1. Hg10Zn6TcO17(OH) in P1, No. 1: r2SCAN meta-GGA ΔH_f -0.79 eV/atom
2. LiAg2VO4 in I-42m, No. 121: HSE06 hybrid DFT computed band gap 2.87 eV
3. CsAcTe2 in Fd-3m, No. 227: r2SCAN+rVV10 volume per atom 45.3 Å3/atom
4. CuTcO4 in R-3, No. 148: r2SCAN+U+rVV10 bulk modulus B 15 GPa